DFT results

| Crystal | Case | Method | Remark | Result |
|---|---|---|---|---|
| the reaction Al(CH3CH(CH2)CH3)(CH2CHCH2)* → Al(CH2CHCH2)* + CH3CH(CH2)CH3* on Al-terminated Ni2Al3(10-11) | - | rev-vdW-DF2 | this method missed its lab check | activation barrier from the adsorbed reactant 0.70 eV |
| reaction AlH2(Cp)* → AlH(Cp)* + H* on Al/Cu-terminated θ-CuAl2(101) | - | r2SCAN+rVV10//rev-vdW-DF2 | the same calculation in rev-vdW-DF2 missed its lab check; an earlier saddle may be higher | activation barrier from the adsorbed reactant 0.02 eV; energy of the transition state relative to the gas-phase reactant -1.79 eV |
| loss of one H atom from adsorbed CH₂C(C)CC to the Al/Ru-terminated RuAl(110) surface, leaving CHC(C)CC* and H* | - | optB88-vdW//rev-vdW-DF2 | the same calculation in rev-vdW-DF2 missed its lab check | activation barrier from the adsorbed reactant 1.17 eV |
| CH₃CH₂I(a) → CH₃CHI(a) + H(a) on the Pt(111) facet | - | rev-vdW-DF2 | this method missed its lab check | activation barrier from the adsorbed reactant 1.01 eV; energy of the transition state relative to the gas-phase reactant -0.20 eV |
| CH₃CH₂I(ads) → C₂H₅(ads) + I(ads) on Mo(110) at a PF₃ precoverage of 3.6 nm⁻² | A = 1.12 nm² | optB88-vdW//rev-vdW-DF2 | the same calculation in rev-vdW-DF2 missed its lab check on clean surfaces' barriers; further bonds break past the saddle | activation barrier from the adsorbed reactant 0.15 eV; reverse activation barrier from the separately adsorbed products 2.05 eV; energy of the transition state less that on the clean surface, both relative to the gas -0.53 eV |
| surface reaction HCOOH(ads) → COOH(ads) + H(ads) on Cp-covered Rh(211) (1.7 Cp nm⁻²) | A = 1.78 nm² | r2SCAN+rVV10//rev-vdW-DF2 | the same calculation in rev-vdW-DF2 missed its lab check on clean surfaces' barriers; the barrier may be too high, as the path starts above the reactants' lowest state; the layer rearranges into a higher form than its reference, and a lower one may exist; the search may have missed a lower arrangement of the layer; the saddle is mainly another motion than the bond's breaking; the slab's lower magnetic state isn't used | activation barrier from the adsorbed reactant 0.34 eV; reverse activation barrier from the separately adsorbed products 1.18 eV |
| the reaction AlH3(N(CH3)3)* → AlH3* + N(CH3)3* on Al-terminated Al3Ti(110) precovered with 15.0 F per nm² | 1.4 nm² cell | rev-vdW-DF2 | this method missed its lab check on clean surfaces' barriers; the surface itself rearranges; the layer rearranges into a lower form than its reference; an adsorbed state may be short-lived; it may split as it lands; counts from the reactant's rearranged layer; may include a further rebuilding of the surface | activation barrier from the adsorbed reactant 1.41 eV |
| elementary step cyclo[CH(SiCl₂)CHCHCHCH]* → cyclo[CH(SiCl)CHCHCHCH]* + Cl* on Si-terminated HfSi (210), axes b < c < a | - | rev-vdW-DF2 | this method missed its lab check | activation barrier from the adsorbed reactant 0.05 eV |
| Ru(0001) surface step CH₃OH(a) → CH₂OH(a) + H(a) (1.9 MeCp/nm² preadsorbed) | A = 1.59 nm² | rev-vdW-DF2 | this method missed its lab check on clean surfaces' barriers | activation barrier from the adsorbed reactant 0.63 eV; reverse activation barrier from the separately adsorbed products 1.02 eV |
| surface reaction HCOOH(ads) → CHOH(ads) + O(ads) on Cp-covered Ir(211) (1.6 Cp nm⁻²) | A = 1.82 nm² | RPBE//rev-vdW-DF2 | - | activation barrier from the adsorbed reactant 0.66 eV; reverse activation barrier from the separately adsorbed products 1.24 eV |
| loss of one H atom from adsorbed SiH₃I to the Co/Si-terminated CoSi₂(110) surface, leaving SiH₂I* and H* | - | RPBE//rev-vdW-DF2 | it probably has a faster way to split | activation barrier from the adsorbed reactant 0.11 eV; energy of the transition state relative to the gas-phase reactant -0.43 eV |
| the reaction CH3CCHC(CH3)O* → CH3CCHCCH3* + O* on Al-terminated NiAl(100) | - | r2SCAN+rVV10//rev-vdW-DF2 | the same calculation in rev-vdW-DF2 missed its lab check; a lower path, on which other bonds change too, may exist | activation barrier from the adsorbed reactant 0.50 eV |
| the reaction Si3H8* → SiH3SiHSiH3* + H* on Ru/Si-terminated CsCl-type RuSi(110) precovered with 12.3 O per nm² | 0.97 nm² cell | optB88-vdW//rev-vdW-DF2 | the same calculation in rev-vdW-DF2 missed its lab check on clean surfaces' barriers; the surface itself rearranges; the layer rearranges into a lower form than its reference; an adsorbed state may be short-lived; it may split as it lands; the layer has a lower arrangement that the search missed; the barrier may be too high, as the path starts above the reactants' lowest state; counts from the reactant's rearranged layer; the top may be too high, as its layer is in a higher form than the reactant's; the search may have missed a lower arrangement of the layer; may include a further rebuilding of the surface; a lower path, on which other bonds change too, may exist | activation barrier from the adsorbed reactant 0.77 eV |
| the reaction CH3CH(CH2)NCHCH* → CH3C(CH2)NCHCH* + H* on Ni/Si-terminated NiSi(010) (axes b < a < c) | - | rev-vdW-DF2 | this method missed its lab check | activation barrier from the adsorbed reactant 0.86 eV |
| reaction Ti(CH3)Cp2* → TiCp2* + CH3* on Si-terminated TiSi(210) (axes b < c < a) | - | r2SCAN+rVV10//rev-vdW-DF2 | the same calculation in rev-vdW-DF2 missed its lab check; the surface itself rearranges; only an estimate, as no saddle converged | activation barrier from the adsorbed reactant 0.90 eV |
| H atom transfer from adsorbed NH₂ to the Si-terminated Mo₅Si₃(110) surface, leaving NH* | - | optB88-vdW//rev-vdW-DF2 | the same calculation in rev-vdW-DF2 missed its lab check | activation barrier from the adsorbed reactant 1.41 eV |
| the reaction AlHCl2* → AlCl2* + H* on Al-terminated D023-ZrAl3(110) | - | rev-vdW-DF2 | this method missed its lab check | activation barrier from the adsorbed reactant 0.30 eV; energy of the transition state relative to the gas-phase reactant -1.86 eV |
| reaction HCl* → Cl* + H* on Si-terminated NiSi₂(111) precovered with 15.6 Ni per nm² | A = 1.15 nm² | optB88-vdW//rev-vdW-DF2 | the same calculation in rev-vdW-DF2 missed its lab check on clean surfaces' barriers | activation barrier from the adsorbed reactant 0.08 eV; reverse activation barrier from the separately adsorbed products 0.60 eV; energy of the transition state relative to the gas-phase reactant -0.32 eV |
| CHC* dissociation into CH* and C* on the Si/Ti-terminated Ti₅Si₃(0001) surface | - | rev-vdW-DF2 | this method missed its lab check; the program warned about an electronic state | activation barrier from the adsorbed reactant 1.97 eV |
| Al(N(CH₃)₂)3I* ⟶ Al(N(CH₃)₂)3* + I* over Al/Cu-terminated η2-CuAl(001) (cell axes b < c < a) | - | r2SCAN+rVV10//rev-vdW-DF2 | the same calculation in rev-vdW-DF2 missed its lab check | activation barrier from the adsorbed reactant 1.05 eV |
| reaction AlH3(N(CH3)3)* → AlH3* + N(CH3)3* on Al/Co-terminated CoAl(110) precovered with 3.3 CH2CHCH2 per nm² | A = 0.91 nm² | r2SCAN+rVV10//rev-vdW-DF2 | the same calculation in rev-vdW-DF2 missed its lab check on clean surfaces' barriers; only an estimate, as no saddle converged; the slab's lower magnetic state isn't used | activation barrier from the adsorbed reactant 0.56 eV; energy of the transition state relative to the gas-phase reactant -2.76 eV |
| elementary step *SiH₂OH → *SiHOH + *H on tetragonal-phase MoSi₂(110) with mixed Mo/Si termination | - | RPBE//rev-vdW-DF2 | - | activation barrier from the adsorbed reactant 0.78 eV |
| reaction NiCp(NO)* → Ni(Cp)* + NO* on Ni-terminated δ-Ni2Si(100) (axes b < a < c) precovered with 7.6 H per nm² | A = 1.05 nm² | rev-vdW-DF2 | this method missed its lab check on clean surfaces' barriers; the layer rearranges into a higher form than its reference, and a lower one may exist | activation barrier from the adsorbed reactant 0.56 eV; energy of the transition state relative to the gas-phase reactant -1.79 eV; energy of the transition state less that on the clean surface, both relative to the gas 0.54 eV |